| Formula | System | Functional | Remark | log10 of the bimolecular rate constant in cm³/(molecule·s) at 100 °C (high-pressure limit) | log10 of the bimolecular rate constant in cm³/(molecule·s) at 200 °C (high-pressure limit) | log10 of the bimolecular rate constant in cm³/(molecule·s) at 300 °C (high-pressure limit) | log10 of the bimolecular rate constant in cm³/(molecule·s) at 400 °C (high-pressure limit) |
|---|---|---|---|---|---|---|---|
| gas-phase reaction Hf(CH3O)(MeCp)2(CH3) + SiH(NH2)3 → HfH(CH3O)(MeCp)(CH3) + Si(NH2)3(cyclo[C(CH3)CHCHCHCH]) | second reactant: a molecular model of a hydride on nitride; surface modeled: silicon nitride | transition-state theory with Eckart tunneling on r2SCAN-D4//ωB97X-D3(BJ) | not checked against measurements; another of the model's groups binds in the highest saddle, which may lie too low | -38.3 | -33.8 | -30.9 | -28.8 |